An S atom (bonded to 2 Si of the surface) of adsorbed atomic S on Si(100)-(2×1) with the dangling bond of every dimer atom saturated by one H (adsorbed at an areal density of 0.85/nm²) was studied in r²SCAN+rVV10 (remark: a bond of the surface opens), where its interatomic distance of the S-Si bond (adsorbate to substrate) equals 2.16 Å and its z coordinate relative to the highest non-hydrogen atom of the slab without adsorbate equals 1.4 Å.
Within r²SCAN+rVV10, aluminum-doped HfO2 in the polar Pca2_1 phase, Al on 6.25% of cation sites with compensating V_O on 1.56% of O sites ((111) film biaxially strained by -1%, one Hf30Al2O63 SQS, P reversal in 32 f.u., lowest path found, path unconstrained) (remark: not checked against measurements; the saddle is unconfirmed) is found to have a switching barrier Eb of 22.7 meV per formula unit.
The reaction O-H* + Ru(EtCp)(NC4H4) → O-Ru(EtCp)* + pyrrole (Ru(EtCp)(NC4H4) = (ethylcyclopentadienyl)(pyrrolyl)ruthenium) on β-Si3N4(0001) with 6.0 OH/nm² and 6.0 NH/nm² (1.50 nm² supercell, gas pressure 10 Pa) was studied in transition-state theory on HSE06-D3(BJ)//r²SCAN+rVV10 (remark: r2SCAN+rVV10 missed its lab check on sticking probabilities; the slab has a lower form), where its base-10 logarithm of the per-site net rate in s⁻¹ at 150 °C, assuming no competing reactions equals -6.9, its base-10 logarithm of the per-site net rate in s⁻¹ at 250 °C, assuming no competing reactions equals -4.9, its base-10 logarithm of the per-site net rate in s⁻¹ at 350 °C, assuming no competing reactions equals -3.7 and its base-10 logarithm of the per-site net rate in s⁻¹ at 450 °C, assuming no competing reactions equals -3.1.
Within B3LYP-D4/C-PCM, the second transition state in the aqueous cleavage of the Si-H bond of Si-H on the dimer of a nine-atom cage cut from Si(100) and capped with H (a cluster model of silicon) by water (3 further explicit waters, in pure water, associative path; at this point: Si-H breaks and 2 H transfers) is found to have a Si–H_LG distance (LG: leaving group) of 1.743 Å and a magnitude of the imaginary wavenumber of 679 cm⁻¹.
the gas-phase dissociative electron attachment e⁻ + GaMe(NCO) → GaMe + NCO⁻ was studied in PBE0-D3(BJ)//ωB97X-D3(BJ) (remark: not checked against measurements), where its thermochemical threshold at 0 K equals -0.45 eV.
Within unimolecular rate theory on PBE0-D3(BJ), gaseous HBr (partial pressure 10 Pa in 100 Pa of N2) (remark: the same calculation in ωB97M-V missed its lab check on main-group rates) is found to have a log10(k_max / s⁻¹) for total one-step unimolecular decomposition at 100 °C, with k_max an upper bound of -42.1, a log10(k_max / s⁻¹) for total one-step unimolecular decomposition at 200 °C, with k_max an upper bound of -31.8, a log10(k_max / s⁻¹) for total one-step unimolecular decomposition at 300 °C, with k_max an upper bound of -25.1 and a log10(k_max / s⁻¹) for total one-step unimolecular decomposition at 400 °C, with k_max an upper bound of -20.4.
The reaction aniline → C6H6N* + H* (by C-H scission, on the surface's metal atoms) on bare tetragonal W2N(001), of the β-Mo2N type (1.46 nm² cell, gas at 10 Pa) was studied in transition-state theory on r²SCAN+rVV10 (remark: this method missed its lab check on sticking probabilities; the slab has a lower form), where its Arrhenius activation energy at 250 °C, relative to the adsorbed state equals 0.49 eV, its log10(A / s⁻¹) for the reaction from the adsorbed state at 250 °C equals 12.4, its log10[k(250 °C)/s⁻¹] for the adsorbed precursor state reacting equals 7.7, its log10(k_−1/s⁻¹) for the reverse step at 250 °C equals 4.4 and its log10 of the reaction probability per impingement at T = 250 °C equals 0.0.
Within r²SCAN on r²SCAN+rVV10 geometries, a surface Co atom (bonded to 7 Si, and to Cl of the adsorbate; 0.5 Å below the adsorbate-free surface's top heavy atom) beside reacted WCl5 (split into Cl2W (on Co and Si), 2 × Cl (on Si) and Cl (on Co and Si)) on pristine CoSi2(111) terminated by a complete Si–Co–Si triple layer (adsorbed at an areal density of 0.91/nm²) (remark: other products may be lower) is found to have an initial-state Bader charge of Co (no core hole) of -0.84 e and a Bader charge of Co with the core hole (hole charge included) of -0.57 e.
Al(CH3)2BrCl* dissociation to Al(CH3)2Br* + Cl* on the Al3Sc(111) surface exposing both Al and Sc was studied in harmonic transition-state theory on optB88-vdW//rev-vdW-DF2 (remark: the same calculation in rev-vdW-DF2 missed its lab check on barriers), where its log10 k_fwd (s⁻¹) at 200 °C equals 10.3, its log10 k_fwd (s⁻¹) at 300 °C equals 10.6, its log10 k_fwd (s⁻¹) at 400 °C equals 10.9 and its log10 of the reverse reaction rate per site in s⁻¹ at unit coverages and 300 °C equals 8.6.
SiHBr2* → SiHBr* + Br* on the Si-terminated tetragonal MoSi2(112) surface was studied in rev-vdW-DF2 (remark: the saddle is mainly another motion than the bond's breaking), where its Si-Br bond length in the transition state (breaking bond) equals 2.46 Å, its magnitude of the imaginary frequency at the transition state in the rigid-slab approximation equals 14 cm⁻¹, its q_Bader(ads) at the TS equals -0.34 e and its zero-point energy correction to the forward activation energy equals -0.01 eV.
Within RPBE//rev-vdW-DF2, c-[CCCH(O)CHCHCH]* → CHCHCHCCCHO* on Rh(211) (remark: not checked against measurements) is found to have a reaction energy at infinite separation of the adsorbed species of -0.24 eV.
Within B2GP-PLYP-D3(BJ)//ωB97X-D3(BJ), the gas-phase dissociation MoCpCl(CO)3 → MoCpCl(CO)2 + CO (remark: not checked against measurements; a ground state's spin is unsure) is found to have a dissociation energy at 0 K of 1.33 eV.
gaseous InMe2(iBu) (name: isobutyldimethylindium) was studied in ωB97X-D3(BJ), where its In Hirshfeld charge equals 0.57 e, its Hirshfeld fragment charge per coordinated methyl group equals -0.21 e and its Hirshfeld charge on the isobutyl ligand equals -0.16 e.
gaseous MgEt(NH2) (name: amido(ethyl)magnesium) was studied in binary-encounter-Bethe (BEB) theory on Hartree-Fock orbitals with an ωB97M-V threshold (remark: not checked against measurements), where its electron-impact ionisation rate coefficient for Maxwellian electrons at kT = 2 eV equals 5.4e-16 m³/s, its electron-impact ionisation rate coefficient for Maxwellian electrons at kT = 3 eV equals 3.5e-15 m³/s, its electron-impact ionisation rate coefficient for Maxwellian electrons at kT = 5 eV equals 2e-14 m³/s and its electron-impact ionisation rate coefficient for Maxwellian electrons at kT = 10 eV equals 9e-14 m³/s.
Within PBEsol (partly with r²SCAN force constants) + T-matrix and Boltzmann transport, Ba(Ga) in wurtzite GaN (charge state -1, free-carrier scattering neglected, defect concentration 1 × 10²⁰ cm⁻³) (remark: the same calculation in r2SCAN missed its lab check on dopants that give free carriers; the defect's scattering is probably a little low; from a small supercell, whose images affect the defect strongly) is found to have an average phonon-defect scattering rate at 1 THz of 0.57 ns⁻¹, an average phonon-defect scattering rate at 1.5 THz of 6.3 ns⁻¹, an average phonon-defect scattering rate at 2 THz of 170 ns⁻¹, an average phonon-defect scattering rate at 3 THz of 72 ns⁻¹, an average phonon-defect scattering rate at 4 THz of 72 ns⁻¹ and an average phonon-defect scattering rate at 6 THz of 61 ns⁻¹.
Within CCSD(T)//ωB97X-D3(BJ), the gas-phase dissociative electron attachment e⁻ + WCl6 → WCl5⁻ + Cl (remark: not checked against measurements; a large triples correction) is found to have a thermochemical threshold at 0 K of -1.39 eV.
Within ωB97M-V//ωB97X-D3(BJ), gaseous TiOI (name: iodooxotitanium) is found to have a Ti 3d contribution to the orbital from which the electron is removed in vertical ionisation of 88 %, an I 5p contribution to the orbital from which the electron is removed in vertical ionisation of 5 %, a fraction of the vertically ionized orbital outside the occupied free-atom shells of 6 % and an rms radius of the hole orbital for vertical ionization of 1.1 Å.
Within optB88-vdW//r²SCAN+rVV10, the reaction O-H* + HfCp2Me2 → O-Hf(C5H5)2Me* + CH4 (HfCp2Me2 = bis(cyclopentadienyl)dimethylhafnium) on native oxide of molybdenum, modeled as amorphous MoO3 with 4.1 OH per nm² (supercell area of 1.46 nm²) (remark: not checked against measurements; one patch of a glass that a learned potential made) is found to have a reaction energy to the fully separated products, referenced to the separated reactants of -2.89 eV.
Interstitial Ca (Ca(i)) diffusion in InGaZnO4 in P2/m (with its cations ordered, path: the lowest for long-range travel along one line, charge +2) was studied in r2SCAN meta-GGA (remark: a rival form or path lies close; not checked against measurements), where its migration barrier at a hydrostatic volumetric strain of -1.5% equals 1.492 eV, its migration barrier at a hydrostatic volumetric strain of +1.5% equals 1.493 eV, its diffusion barrier at -2% equibiaxial strain in the (001) plane equals 1.488 eV, its diffusion barrier at +2% equibiaxial strain in the (001) plane equals 1.405 eV, its hopping barrier at ε = -1% under uniaxial stress σ ∥ [100] equals 1.492 eV and its hopping barrier at ε = +1% under uniaxial stress σ ∥ [100] equals 1.483 eV.
the reaction SiH2Cl2* → SiHCl2* + H* on Si-terminated PtSi(011) (axes b < a < c) was studied in r²SCAN+rVV10//rev-vdW-DF2 (remark: the same calculation in rev-vdW-DF2 missed its lab check), where its Ea from the adsorbed reactant equals 0.31 eV and its transition-state level on the energy profile, with the gas-phase reactant as zero equals -0.10 eV.
Within optB88-vdW//r²SCAN+rVV10, the reaction SiMe3(NMe2) → SiMe3* + NMe2* (with further changes of bonds; SiMe3(NMe2) = (dimethylamino)trimethylsilane) on H-covered Co(0001) (1 ML, fcc sites) (supercell area of 0.84 nm²) (remark: not checked against measurements; a product has no bond to the surface, and might desorb; other bonds change too) is found to have a final-state energy with products adsorbed, relative to reactants at infinite separation of 1.13 eV.
Within r2SCAN meta-GGA, an O atom (bonded to 3 In and 1 Zn; 3.95 Å from the defect) at interstitial H (charge -1; as a hydroxyl; nearest metals Zn at 2.3 Å, In at 2.5 Å, Zn at 2.5 Å, In at 2.6 Å and Ga at 2.7 Å) in amorphous In-Ga-Zn oxide (In:Ga:Zn = 2:1:2) (remark: not checked against measurements; a learned potential made the glass; it may ionize in a larger cell; metals trap two of the electrons, and in HSE06 such forms are almost never as stable as charge +1; includes a lasting rearrangement of the glass; without the cell's charged background, about 0.2 eV higher per unit of positive charge; with the core hole its sign may differ) is found to have an initial-state oxygen 1s core-electron binding energy minus its mean value in the film without defects of -0.22 eV and a defect-induced initial-state shift in the O 1s binding energy of the same atom of -0.17 eV.
Within r²SCAN with HSE06 band edges, a substitutional Er impurity at the In site in bixbyite In2O3 in Ia-3 (on the 24d site with 6 O neighbours at a mean 2.19 Å, with chemical potentials relative to the elements of 0 eV for Er and 0 eV for In) (remark: the guest's 4f shell is frozen; not checked against measurements) is found to have a formation energy (charge 0, Fermi level at VBM) of -4.66 eV and a defect formation energy at mid-gap of -4.66 eV.
Within binary-encounter-Bethe (BEB) theory on Hartree-Fock orbitals with an ωB97M-V threshold, gaseous TaCl4 (name: tantalum tetrachloride) (remark: not checked against measurements; Hartree-Fock's electronic state may differ from DFT's) is found to have a σ_max (total electron-impact ionization) of 15.6 Å² and an electron energy at which the ionization cross section peaks of 72 eV.